When S<sub>O</sub> in baddeleyite-type hafnia (charge -1, spin 1/2, on the O site with 3 Hf at a mean 2.08 Å, about C1 symmetry, nucleus: Hf with 7 O at 2.05 to 2.26 Å, 5.58 Å from the atom with the most spin) is calculated with r²SCAN on HSE06 geometries (remark: hardly checked against measurements for such a metal; the orbital term is left out, and may be large; the isotropic part lacks core polarization), the isotropic hyperfine coupling constant of ¹⁷⁷Hf is 11.9 MHz and the dipolar ¹⁷⁷Hf hyperfine coupling constant T (A∥ = a<sub>iso</sub> + 2T) is -0.31 MHz.